Calculated properties

According to DFT (PBE), Ta5V3N8 (space group #42) has a ΔEf of -1.12 eV per atom.
According to DFT (PBEsol), anatase TiO2 (+1% biaxial strain in the (110) plane, other dimensions held) (remark: doubtful) has a harmonic mean of the directional hole effective masses of 1.421 m_0. Measurements on unstrained TiO2 (anatase, I41/amd) find a hole mass of 0.8 m_e.
At the r2SCAN meta-GGA level, YScInN3 (space group #12) (+1.5% shear strain between [010] and [001]) shows an energy difference ΔE with respect to the unstrained lattice of 1.223 meV atom⁻¹ and a stress in shear of 2.012 GPa.
According to r2SCAN meta-GGA, ordered Si0.75Sn0.25 (space group #115) (-1.6% biaxial strain in the (001) plane) (remark: without LO-TO splitting) has a highest optical phonon frequency at Γ of 472 cm⁻¹.
According to DFT (PBE), Zn2STe (space group P-4m2) (-1% biaxial strain in the (001) plane) (remark: without LO-TO splitting) has a highest optical phonon frequency at Γ of 253 cm⁻¹.
According to PET-OMat-S (machine-learned potential), Cr5FeSe3Te3 (space group #156) has a lowest zone-center optical phonon frequency (negative if imaginary) of 30.49 cm⁻¹.
According to DFT (PBE), GeCSi10 (space group #8) (+2.25% shear strain between [010] and [001]) has a lowest zone-center optical phonon frequency (negative if imaginary) of 104.9 cm⁻¹.
At the PET-OMat-S (machine-learned potential) level, MoSiC2 (space group P-4m2) shows a bulk modulus K of 208 GPa.
At the HSE06@PBE level, Sn2OF2 (space group C2/m) (+1% biaxial strain in the (001) plane, other dimensions held) shows a calculated minimum direct energy gap of 3.462 eV.
At the DFT (PBEsol) level, ZnHfO3 (space group R3c) (+2% biaxial strain in the (11-20) plane, other dimensions held) (remark: doubtful: a control may not isolate what it is meant to, or may not be quite as described) shows a me* of 0.36 m_0.
At the HSE06@PBE level, GaBP2 (space group P3m1) (-2% uniaxial strain along [0001]) shows a calculated minimum direct energy gap of 1.634 eV.
At the ADP (force field) level, Cu (space group #139) (at 9 GPa) shows an enthalpy relative to hcp of 38.63 meV atom⁻¹.
At the PET-OMat-S (machine-learned potential) level, AgCu2N (space group #123) shows a Voigt–Reuss–Hill shear modulus of 31.35 GPa, a polycrystalline Young's modulus (Hill) of 84.83 GPa, a stiffness matrix element C11 of 235.2 GPa, a stiffness matrix element C12 of 55.93 GPa, a stiffness matrix element C13 of 32.27 GPa and a stiffness matrix element C33 of 169.4 GPa.
At the DFT (PBEsol) level, La2TiBiO6 (space group R3) (at 4 GPa) shows a volume strain εV of -7.927 %.
According to PBE0, wurtzite CdO (space group P63mc) (+2% biaxial strain in the (0001) plane) has a calculated minimum direct energy gap of 1.819 eV. Experimentally, unstrained CdO (Fm-3m) has a smallest direct gap of 2.2 eV.
According to r2SCAN+D3(BJ), MoReS2Se2 (space group #187) (+1% uniaxial strain along [1-100]) has an average DOS within approximately ±0.2 eV of the Fermi level of 0.407 states/eV per atom.
At the revPBE level, Cs2Pb2H3Br3 (space group #25) (remark: doubtful) shows a harmonic mean of the directional hole effective masses of 0.280 m_0.
According to PET-OMat-S (machine-learned potential), Sr4SSe3 (space group R-3m) (+1% uniaxial strain along [11-20]) has a cell volume per atom of 30.6 Å3/atom.
According to rev-vdW-DF2, HSe (space group #92) has a harmonic mean of the directional hole effective masses of 1.451 m_0, a Voigt–Reuss–Hill shear modulus of 6.56 GPa, a polycrystalline Young's modulus (Hill) of 16.68 GPa, a stiffness matrix element C11 of 18.34 GPa and a stiffness matrix element C12 of 8.48 GPa.
According to DFT (PBEsol), SrPbZr2S6 (space group #25) has a ΔEf of -1.38 eV per atom.
According to DFT-LDA, ordered TiGa0.5Al0.5 (space group #123) has a cell volume per atom of 14.9 Å3/atom.
According to DFT (PBEsol), K2S2O4ClF (space group #6) has a shortest Cl nearest-neighbour distance of 2.564 Å and a longest Cl bond length in the first coordination shell of 2.593 Å.
According to MACE-MPA-0 (machine-learned potential), cubic spinel V2AlO4 (+6.75% shear strain between [110] and [001]) has an energy difference ΔE with respect to the unstrained lattice of 5.364 meV atom⁻¹ and a stress in shear of 3.159 GPa.
At the DFT (PBE) level, delta′-Ti2N shows an average DOS within approximately ±0.2 eV of the Fermi level of 0.406 states/eV per atom.